[r2SCAN+rVV10] clean GaN(0001)-2×2 with Ga adatoms, strained by −3.0% in its plane, neutral In atom on Ga's site, 0.99 nm² cell: mean length of the In atom's bonds to the host (in an adatom's place) = 2.63 Å, mean length of the In atom's bonds to the host (in the top atomic layer (a site that bears an adatom)) = 2.31 Å, mean length of the In atom's bonds to the host (in the top atomic layer (a threefold site)) = 2.15 Å, mean In–host bond length d_avg at a site in the third atomic layer = 2.10 angstrom, mean length of the In atom's bonds to the host (in the fifth atomic layer) = 2.09 Å
[ωB97X-D3(BJ)] gaseous MoClBr2⁺, triplet, cation of: dibromochloromolybdenum: harmonic wave number ν̃ of vibration 1 of 6 in order of increasing energy = 16 cm⁻¹, harmonic wave number ν̃ of vibration 2 of 6 in order of increasing energy = 37 cm⁻¹, harmonic wave number ν̃ of vibration 3 of 6 in order of increasing energy = 88 cm⁻¹, harmonic wave number ν̃ of vibration 4 of 6 in order of increasing energy = 317 cm⁻¹, harmonic wave number ν̃ of vibration 5 of 6 in order of increasing energy = 372 cm⁻¹, harmonic wave number ν̃ of vibration 6 of 6 in order of increasing energy = 499 cm⁻¹
[r²SCAN] MgO (Fm-3m), P on Mg's site: QTAIM charge of the P atom with the defect in the +3 charge state = 3.67 e, QTAIM charge of the P atom with the defect in the +1 charge state = 2.13 e
[r2SCAN+rVV10] hydroxylated m-HfO2(-111) slab with 2.3 singly coordinated and 2.3 bridge-bonded OH groups per nm² of surface, O atom (bonded to S, and to Hf of the surface; one of 2 alike) of intact adsorbed MeSO3H, adsorption density 0.76 nm⁻² (remark: at best metastable, as a reacted form is lower): bond length d(O-S) = 1.45 angstrom, O–Hf bond length to the surface = 2.39 angstrom, perpendicular height above the outermost heavy atom of the adsorbate-free substrate = 0.5 angstrom
[harmonic transition-state theory on RPBE//rev-vdW-DF2] loss of one H atom from adsorbed CH2 to the surface, forming CH* and H*, on Si-terminated TaSi2(10-12) (remark: the surface itself rearranges): log10 of the forward rate constant in s⁻¹ at 200 °C = 8.2, log10 of the forward rate constant in s⁻¹ at 300 °C = 9.1, log10 of the forward rate constant in s⁻¹ at 400 °C = 9.6
[r2SCAN+rVV10] free-standing (100) film of 4 cation layers cut from body-centred tetragonal (P42/mnm) AlN, Miller indices referred to a 5.3 × 5.3 × 3.1 Å cell, clean surface (remark: not checked against measurements): ⟨M–N⟩ bond length of 3-coordinated surface N atoms = 1.79 angstrom, average Bader charge of surface N_3c = -2.35 e, ⟨M–N⟩ bond length of 4-coordinated surface N atoms = 1.88 angstrom, average Bader charge of surface N_4c = -2.42 e
[HSE06] normal spinel Al2MgO4, Li_Mg: closest lithium–oxygen distance, charge state +1 = 1.80 angstrom, Li off-site displacement, q = +1 = 0.39 angstrom, closest lithium–oxygen distance, charge state 0 = 1.87 angstrom, Li off-site displacement, q = 0 = 0.29 angstrom, closest lithium–oxygen distance, charge state -1 = 1.95 angstrom, Li off-site displacement, q = -1 = 0.00 angstrom
[vdW-DF2] CH3 adsorbed on bare Mo(110), coverage 0.89 per nm², intact (remark: the same calculation in r2SCAN+rVV10 missed its lab check): adsorbate binding energy E_b (more negative = stronger binding) = -1.96 eV
[LC-ωPBE-D3(BJ)/SMD//B3LYP-D4 with no outer waters and a literature proton hydration energy] acid dissociation [Y(OH)2(H2O)5]⁺ ⇌ [Y(OH)3(H2O)4] + H⁺ in water (remark: the same calculation in ωB97M-V/SMD missed its lab check; the method's mean absolute error on like measurements is 4.1 log units): acid dissociation constant (pKa) at 25 °C = 14.7
[rev-vdW-DF2//r2SCAN+rVV10] Ru (0001), bare, reaction MeSH → CH3S* + H* (MeSH = methanethiol), 1.01 nm² surface unit cell (remark: not checked against measurements): ΔE, separated reactants → adsorbed products = -2.89 eV
[LAK on r2SCAN geometries] a-Ga2O3, O atom (bonded to 3 Ga; 3.47 Å from the defect) at an O vacancy (charge 0; the missing O was bonded to 3 Ga; nearest metals Ga at 1.5 Å, Ga at 1.7 Å, Ga at 2.0 Å, Ga at 2.8 Å and Ga at 3.1 Å) (remark: such values missed their lab check; a learned potential made the glass): C_Q(¹⁷O) = -4.15 MHz
[transition-state theory on ωB97M-V//PBE0-D3(BJ) with Lindemann falloff] the gas-phase reaction SiH3CH2CHCH2 → CH3CHCH2 + SiH2 (remark: this method missed its lab check on main-group rates): log10 k(T, p) in s⁻¹ for T = 300 °C, p = 100 Pa, bath gas N2 = -12.9
[LAK on r2SCAN geometries] amorphous oxide with a metal composition of In:Ga:Zn = 1:1:4, O atom (bonded to 2 In and 2 Zn; 3.02 Å from the defect) at interstitial H (charge -1; as a hydroxyl; nearest metals Zn at 2.4 Å, Zn at 2.4 Å, Ga at 3.1 Å, In at 3.4 Å and Ga at 3.4 Å) (remark: such values missed their lab check; a learned potential made the glass; metals trap two of the electrons, and in HSE06 such forms are almost never as stable as charge +1): C_Q(¹⁷O) = -2.86 MHz
[optB88-vdW//rev-vdW-DF2] Al(N,N'-dimethylacetamidinate)(C2H5)2 fragment on Al/Ni-terminated NiAl(110), Me-amd: N,N'-dimethylacetamidinate (remark: the same calculation in rev-vdW-DF2 missed its lab check): adsorption energy ΔE_ads (exothermic negative) = -1.56 eV, formation energy (reference phases: Al(s), CH4(g), NH3(g), H2(g)) = 4.25 eV
[HSE06] CuAu-ordered Ga0.5Al0.5As (P-4m2, No. 115), Te_As, ordered structure, atoms exchanged with the bulk elements (remark: not checked against measurements): defect formation energy at mid-gap = 0.43 eV, most stable charge state with the Fermi level at midgap = 1 e, defect formation energy ΔH_D,q (q = +1, E_F = E_V) = -0.50 eV
[CCSD(T)//ωB97X-D3(BJ)] WHF3⁻ + H dissociation channel of electron attachment to an isolated WH2F3 molecule (remark: not checked against measurements; a ground state's spin is unsure): reaction threshold energy from thermochemistry at 0 K = 0.59 eV